Compound; System; Theory; Remark; Result
surface reaction Ni(PF3)4(ads) → Ni(PF3)3(ads) + PF3(ads) on Ni/Si-terminated NiSi(111) with preadsorbed Si at a coverage of 13.0 nm⁻²; 1.54 nm² of surface per periodic cell; harmonic transition-state theory on RPBE//rev-vdW-DF2; "the surface itself rearranges; the search may have missed a lower arrangement of the layer"; log10 of the reactive sticking coefficient at 300 °C -16.5
reaction HI* → H* + I* on Ru(0001) precovered with 1.3 hfac per nm²; 1.59 nm² cell, hfac: hexafluoroacetylacetonate; harmonic transition-state theory on r²SCAN+rVV10//rev-vdW-DF2; "the same calculation in rev-vdW-DF2 missed its lab check on clean surfaces' barriers; any barrier to entering the layer is left out; the saddle is mainly another motion than the bond's breaking"; base-10 logarithm of the reaction probability per incident gas molecule at 300 °C, if not blocked by the layer 0.0
reaction Si2Cl6* → 2 SiCl3* on Co/Si-terminated CoSi(100) precovered with 2.6 Me-amd per nm²; 1.56 nm² cell, Me-amd: N,N'-dimethylacetamidinate; harmonic transition-state theory on RPBE//rev-vdW-DF2; "the barrier may be too high, as the path starts above the reactants' lowest state; the barrier may be too low, as DFT didn't follow the whole path; may be too fast, as any rise to the separated fragments isn't counted"; base-10 logarithm of the reaction probability per incident gas molecule at 300 °C, if not blocked by the layer -28.6
decomposition HCOOH* → HCO* + OH* at 1.9 (EtCp) nm⁻² precoverage on Ir(111); 1.61 nm² of surface per periodic cell; harmonic transition-state theory on r²SCAN+rVV10//rev-vdW-DF2; "the same calculation in rev-vdW-DF2 missed its lab check on clean surfaces' barriers; any barrier to entering the layer is left out"; base-10 logarithm of the reaction probability per incident gas molecule at 300 °C, if not blocked by the layer -0.3